Computed values

Calculations on Er6MnBi2 (P-62m) with r²SCAN+rVV10 yield a states at the Fermi level per eV per atom of its element (Er 5d) of 0.46, a states at the Fermi level per eV per atom of its element (Mn 3d) of 0.12, a states at the Fermi level per eV per atom of its element (Bi 6s) of 0.004 and a states at the Fermi level per eV per atom of its element (Bi 6p) of 0.052.
Calculations on La4PdGa (#15) with r2SCAN yield an elastic constant (C46) of 0.7 GPa.
With r2SCAN, we obtain for NiIr5 (Cmmm) a formation energy of 0.04 eV/atom.
With r²SCAN+rVV10, we obtain for RbAgPtCl6 (P312) an electron effective mass of 6.00 m_e.
With r²SCAN+rVV10, we obtain for SnPTe3 (#7) an electron mass (at 19° from the normal to the bc plane) of 0.31 m_e, an electron mass (along b) of 1.1 m_e and an electron mass (at 19° from c) of 1.5 m_e.
Calculations on Na2TlInSe4 (#82) with r²SCAN+rVV10 yield a bulk over shear modulus of 4.03, a longitudinal sound speed of 2.55 km/s, a transverse sound speed of 1.10 km/s, a mean sound speed of 1.24 km/s, a Debye temperature of 119 K and a minimum lattice thermal conductivity of 0.27 W/(m K).
Calculations on Mg4NiPtIn2 (P-6m2) with r2SCAN yield an absorption of a small sphere in water (400 to 700 nm) of 17 μm²/μm³ and an absorption of a small sphere in water (700 to 1350 nm) of 5.8 μm²/μm³.
With r2SCAN, we obtain for Mg3Al5 (#194) a resistivity times mean free path along worst axis of 15.8 ×10⁻¹⁶ Ω m².
Calculations on C12H32Br2CoO10 (#2) with r²SCAN+rVV10 yield a largest spin moment within a sphere of 2.55 μB.
With r2SCAN, we obtain for SrYMg4 (#216) a formation energy of -0.08 eV/atom.
Calculations on SrPbHf2O6 (#44) with r²SCAN shifted to the HSE06 gap yield an onset of direct absorption at 1 per μm of 4.83 eV, a calculated onset above band gap of 0.19 eV, an onset of direct absorption at 10 per μm of 5.02 eV, a direct absorption at 589 nm of 0.00 per μm and an efficiency of an ideal solar cell 0.5 μm thick by direct absorption of 0.0 %.
With r2SCAN, we obtain for PdAg (I41/amd) a nearest neighbours (Ag–Ag) of 2.83 Å and a nearest neighbours (Pd–Pd) of 2.83 Å.
Calculations on LiBaScBr6 (P-31c) with r²SCAN+rVV10 shifted to the HSE06 gap yield a refractive index at long wavelengths of 1.83, an electronic permittivity of 3.36, a refractive index at 589 nm of 1.88, a birefringence at long wavelengths of 0.001, a birefringence at 589 nm of 0.002 and a Abbe number of 26.
Calculations on RaSr3Br8 (#139) with r²SCAN+rVV10 yield a mean Bader basin volume (Ra) of 30.6 Å³, a mean Bader basin volume (Sr) of 20.0 Å³ and a mean Bader basin volume (Br) of 39.2 Å³.
Calculations on LaTaB4 (#191) with r2SCAN yield a states at the Fermi level of 0.15 per eV per atom.
With r2SCAN, we obtain for Bi3TiNbO9 (#4) a mean Bader charge (Bi) of 2.00 e, a mean Bader charge (Ti) of 2.32 e, a mean Bader charge (Nb) of 2.83 e and a mean Bader charge (O) of -1.24 e.
Calculations on C2H6Se2 (#43) with r²SCAN+rVV10 yield an energy above hull of 94 meV/atom, a cohesive energy of 3.58 eV/atom and a density of 2.55 g/cm³.
With r2SCAN, we obtain for Sc4Ge2Sb (#122) a site moments (Sc) of 0.16 μB and a site moments (Ge) of -0.04 μB.
Calculations on C4H10Bi (#14) with r²SCAN+rVV10 yield a field gradient Vzz (Bi) of -45.7 ×10²¹ V/m², a field gradient's asymmetry (Bi) of 0.21, a quadrupole coupling size (Bi) of 467 MHz and a highest NQR line (Bi) of 77.5 MHz.
Calculations on Mn2O(PO4) (#62) with HSE06 yield a sizes of the largest moments within atomic spheres (Mn) of 4.08 μB.
With r²SCAN+U, we obtain for Mn2CrNpO8 (Cmm2) an energy above hull of 40 meV/atom, a density of 6.65 g/cm³ and a formation energy with spin-orbit coupling of -2.399 eV/atom.
Calculations on CoTiF6 (#148) with r²SCAN+U yield a mean Bader basin volume (Co) of 9.1 Å³, a mean Bader basin volume (Ti) of 6.5 Å³ and a mean Bader basin volume (F) of 14.6 Å³.
Calculations on Ca2Au3Ga4Sn (#115) with r2SCAN yield a width of hyperbolic range of 0.00 eV and a mean interband ε2 from 800 to 2500 nm of 35.
With r2SCAN, we obtain for V6NiRh5 (#71) a nearest neighbours (V–Rh) of 2.57 Å and a nearest neighbours (V–Ni) of 2.59 Å.